Computed values

C1 Hf1 Si1 Zr1 (P4/mmm, no. 123) | PBEsol | formation energy from the elements -0.44 eV atom⁻¹
WCu2Pt (P4/mmm), on the lattice of WMo2Pt | PBE | N(E) within ~0.2 eV of EF 1.450 states/eV per atom | mean Fermi velocity ⟨vF⟩ 2.389 10⁵ m/s
zinc-blende AlP (F-43m), +1% uniaxial strain along [111] | PBEsol | volume per atom 20.6 Å3/atom
Al4 As1 Sb3 (P4̄m2, no. 115) | PBEsol | elastic modulus C13 43.44 GPa | elastic modulus C33 84.38 GPa | elastic modulus C44 38.82 GPa | Poisson's ratio (Voigt–Reuss–Hill average) 0.274 | estimated Vickers hardness (empirical correlation) 4.627 GPa | longitudinal sound speed in the polycrystalline material 4.889 km/s